Simulation summary

Q: What does DFT (r2SCAN) give for SrCaCuGe₃ (Fmmm, No. 69)?
A: The computed electronic band gap is 0.00 eV.